Computed values

## reaction SiH2Cl2* → SiHCl2* + H* on Si-terminated CoSi2(111) precovered with 2.7 Me-amd per nm², 1.49 nm² cell, Me-amd: N,N'-dimethylacetamidinate
harmonic transition-state theory on RPBE//rev-vdW-DF2 results
remark: the layer rearranges into a lower form than its reference; the layer has a lower arrangement that the search missed
log10(k_rev/s⁻¹) at 300 °C, per site at unit coverages: 7.2

## RuSi (Pm-3m), Mo migration by the vacancy mechanism, on Si's site, paired with a vacancy of Si, rich limits set by the pure elements or spontaneous vacancies, ignoring other compounds
optB86b-vdW on r2SCAN geometries results
remark: the same calculation in r2SCAN missed its lab check; an upper bound; diffusion in real samples may be far faster
activation energy for diffusion including vacancy formation in the ruthenium-rich limit: 2.66 eV
activation energy for diffusion including vacancy formation in the silicon-rich limit: 3.26 eV

## In-Zn-O in the amorphous phase (In:Zn at. ratio 1:2), O atom (bonded to 1 In and 3 Zn; 2.48 Å from the defect) at an O vacancy holding one H (charge -1; as H on metal; the missing O was bonded to 5 Zn; nearest metals Zn at 1.8 Å, Zn at 1.9 Å, Zn at 2.1 Å, Zn at 2.2 Å and Zn at 2.3 Å)
r²SCAN results
remark: not checked against measurements; a learned potential made the glass; it may ionize in a larger cell; metals trap two of the electrons, and in HSE06 such forms are almost never as stable as charge +1; without the cell's charged background, about 0.2 eV higher per unit of positive charge; with the core hole its sign may differ
initial-state O 1s core-level binding energy shift relative to the O average in the defect-free film: 0.06 eV
change in the atom's initial-state O 1s binding energy on introducing the defect: -0.23 eV

## hexagonal tantalum nitride (P-62m, No. 189), Mg(Ta), most stable of the symmetry-inequivalent sites
r²SCAN results
QTAIM atomic charge q(Mg): 1.73 e
Mg magnetic moment: 0 μ_B
relaxation volume ΔV_rel: -1.1 Å^3
minimum Mg-N distance: 2.19 Å

## Y atom inserted into amorphous NbN, initially placed in the largest voids and relaxed, averaged over sites
PBEsol on r2SCAN geometries results
remark: not checked against measurements; a learned potential made the glass; the glass settled further at some sites
heat of solution relative to bulk Y: -1.55 eV

## parallel bilayer of CdI2-type ZnBr2 on GaSe in AbbA BcA stacking, sites labeled bottom to top, uppercase for anions and lowercase for cations, strained to the same lattice parameter
LDA results
remark: not checked against measurements
absolute VBM position (referenced to the vacuum above): -5.899 eV
energy of the conduction band bottom with the top-side vacuum level set to zero: -3.878 eV

## monoclinic hafnium oxide (P21/c, No. 14), nearest-neighbor Cu(i)–Zr(Hf) pair, charge 0, spin 1/2, about C1 symmetry, nucleus: Zr with 7 O at 2.10 to 2.32 Å and 1 Cu at 2.55 Å, part of the defect and with the most spin
HSE06 results
remark: hardly checked against measurements for such a metal; this charge is never the stable one; the orbital term is left out, and may be large; the isotropic part lacks core polarization
axial hyperfine parameter b of ⁹¹Zr (defined by A∥ = a + 2b): -13.4 MHz

## VN (P-6m2), Mn migration by the vacancy mechanism, on V's site, paired with a vacancy of V
optB86b-vdW on r2SCAN geometries results
remark: not checked against measurements; activation energies built on it missed their lab check
in-plane migration barrier, (001) plane: 2.34 eV
upper bound on the migration barrier for three-dimensional diffusion: 2.60 eV
peak energy of the highest impurity–vacancy exchange step, measured from the most strongly bound impurity–vacancy pair: 2.11 eV

## C-type yttrium oxide, nearest-neighbor Ge(Y)–Ca(Y) pair, charge state 0, at the Y site coordinated by 6 O at 2.25–2.33 Å
r²SCAN results
remark: such values missed their lab check
initial-state O 1s core-level binding energy shift relative to the pristine crystal for an atom 3.3 Å from the defect center: -0.43 eV
initial-state O 1s core-level binding energy shift relative to the pristine crystal for an atom 3.6 Å from the defect center: -0.43 eV
initial-state O 1s core-level binding energy shift relative to the pristine crystal for an atom 3.7 Å from the defect center: 1.06 eV
initial-state O 1s core-level binding energy shift relative to the pristine crystal for an atom 4.0 Å from the defect center: -0.34 eV
initial-state O 1s core-level binding energy shift relative to the pristine crystal for an atom 4.3 Å from the defect center: -0.26 eV

## C2H4 on the Si-terminated PtSi(011) surface (axes b < a < c) with a precoverage of 15.8 Si per nm², surface cell area 1.58 nm²
rev-vdW-DF2 results
remark: this method missed its lab check on clean surfaces; the surface itself rearranges; the layer rearranges into a higher form than its reference, and a lower one may exist; the search may have missed a lower arrangement of the layer
E_ads (negative if bound): -1.76 eV
ΔE_ads relative to the clean surface (positive = weaker adsorption): 0.04 eV

## Si substituting for Cu at the coincidence interface of Al-terminated θ-CuAl2(001) with N-terminated WC-type TaN(0001), most stable site, one solute atom per 1.08 nm², matched at 3:15 surface cells, rotated by 15°, TaN strained by 0.1% and -3.7%
r²SCAN results
remark: an idealized interface, with no sites tried inside the TaN
shortest Si-Cu distance from the solute: 2.36 Å
shortest Si-Al distance from the solute: 2.54 Å
Voronoi volume V_V of solute Si: 14.1 Å^3

## reactant complex of the gas-phase oxidative addition Cu(acac) + HI → CuH(acac)I, singlet; acac: acetylacetonate
PBE0-D3(BJ)//ωB97X-D3(BJ) results
remark: not checked against measurements
ΔH(298 K) relative to separated reactants: -72.4 kJ/mol

## clean C54-TiSi2(001), surface Ti atom (bonded to H and 8 Si, and to Si of the adsorbate; level with the adsorbate-free surface's top heavy atom; one of 2 alike) beside intact adsorbed SiH3, θ = 0.64 nm⁻²
r2SCAN+rVV10 results
remark: the thin slab distorts; the surface is metastable, as it has a lower form
r(Ti-H): 1.85 Å
shortest Ti–Si bond: 2.55 Å
largest bonded Ti–Si distance: 2.97 Å
distance from surface Ti to the bonded Si atom of the adsorbate: 2.89 Å

## wurtzite zinc oxide (P63mc, No. 186), Pd(Zn), +1 charge state with 3 unpaired e⁻
r²SCAN results
on-site force constant of Pd along the softest direction: 10.3 eV/Å²
on-site force constant of Pd along the intermediate principal axis: 11.8 eV/Å²
on-site spring constant k_max of palladium in the direction of greatest stiffness: 11.8 eV/Å²

## Ba-alloyed rock-salt CaO containing 1 Ba in place of Ca per 16 formula units, stress-free, space group Im-3m
r2SCAN+rVV10 results
remark: not checked against measurements
average bond length d_av of Ca: 2.405 Å
min. Ca bond length: 2.275 Å
effective CN of Ca atoms: 5.9
greatest distance of any Ca atom from its ideal site: 0.04 Å
average bond length d_av of Ba: 2.558 Å
min. Ba bond length: 2.558 Å

## trigonal tellurium (P3121, No. 152), K(i)
DD-RSH-CAM results
closest potassium–tellurium distance, charge state +1: 3.11 Å

## the aqueous oxidation of the Ge-Ge bond of Ge(GeH3)(OH)2-GeH3 (a cluster model of germanium) by peracetic acid, 3 further explicit waters, etchant at 1 mol/L, multistep oxidation
ωB97M-V/SMD//B3LYP-D4 results
remark: this method missed its lab check; the change with temperature is unreliable; B3LYP-D4 and ωB97M-V disagree, so the saddle may be misplaced; probably too high, as this functional overestimates saddles with a long O-O bond; ωB97M-V's barriers for Ge and SiGe are far above those from measured etch rates
Gibbs free energy barrier at 80 °C (largest rise from the reactants or any preceding minimum): 113.2 kJ/mol
log₁₀(k_TST/s⁻¹) per bond (80 °C, [etchant] = 1 M): -3.9

## reaction in which H2O2 oxidises the Ge–Ge bond of the germanium model fragment GeH2(GeH3)-GeH3 in an aqueous medium, single-step oxidation, etchant concentration 1 mol L⁻¹, no added explicit H2O
ωB97M-V/C-PCM//B3LYP-D4 results
remark: this method missed its lab check; a closed shell was kept, though an open one is lower; probably too high, as this functional overestimates saddles with a long O-O bond
relative Gibbs energy of the TS referenced to separated reactants (2 Ge-O bonds formed, Ge-Ge bond broken, O-O bond broken, H transferred, 25 °C): 193.5 kJ/mol

## hydroxylated (0001) surface of α-Al2O3 with OH coverages of 5.1 nm⁻² (terminal) and 5.1 nm⁻² (bridging), C atom (in C9H24HfN3; bonded to 2 H, N and C; one of 3 alike) of the adsorbed product of the step O-H* + Hf(NEtMe)4 → O-Hf(NEtMe)3* + HNEtMe, θ = 0.73 nm⁻²
HSE06 ΔSCF on r2SCAN+rVV10 geometries results
remark: its lab check passed, but had no case like this; the product may have lower forms
C 1s core-level binding energy (CLBE, from the surface's pre-adsorption vacuum level, aligned to one measured peak): 290.47 eV

## Si–Si bond breaking by F⁻ attack on SiH2(SiH3)-SiH3 in water (cluster model for Si), 1 M etchant, 4 more waters treated explicitly, associative channel
LC-ωPBE-D3(BJ)/SMD//B3LYP-D4 results
remark: this method missed its lab check
Gibbs free energy barrier at 25 °C (largest rise from the reactants or any preceding minimum): 122.0 kJ/mol
log₁₀(k_TST/s⁻¹) per bond (25 °C, [etchant] = 1 M): -8.6

## wet-chemical Si-H bond oxidation by aqueous H2O2 in a SiH(SiH3)2-H cluster representing silicon, single-step oxidation, etchant concentration 1 mol L⁻¹, no added explicit H2O
ωB97M-V/SMD//B3LYP-D4 results
remark: this method missed its lab check
Gibbs free energy barrier at 25 °C (largest rise from the reactants or any preceding minimum): 168.5 kJ/mol
log₁₀(k_TST/s⁻¹) per bond (25 °C, [etchant] = 1 M): -16.7
log_10 of the per-bond second-order Eyring rate constant (M⁻¹ s⁻¹) at 25 °C in the dilute limit: -16.7

## C (Fd-3m), Mg on C's site next to N on C's site, charge 0, spin 1/2, about Cs symmetry, nucleus: C with 3 C at 1.48 to 1.49 Å and 1 Mg at 1.87 Å, with the most spin
HSE06 results
smallest-magnitude principal value of the ¹³C hyperfine tensor: 12.5 MHz
A(¹³C) principal value (second largest in magnitude): 12.6 MHz
¹³C hyperfine principal value A_zz (largest in magnitude): 191 MHz
core-polarization contribution to the ¹³C isotropic hyperfine coupling constant: -70.4 MHz

## a shorted capacitor of polar (Pca21) HfO2 (111) between Ru(0001) electrodes, 6 cation planes thick, hcp Ru strained to fit the film, abrupt single-domain model, polarization counted from cubic fluorite, with 1 O removed for each outermost cation at its top interface
TASK on r2SCAN+rVV10 geometries results
remark: not checked against measurements
Φ_Bn(P↑) − Φ_Bn(P↓), averaged over both interfaces: -0.35 eV

## one O atom on free-standing graphene with a six-atom hole (one ring) whose 6 rim atoms each carry one F
r2SCAN+rVV10 results
remark: only between two bound sites, not for getting free
ZPVE correction to the penetration barrier from the adsorption site: 0.00 eV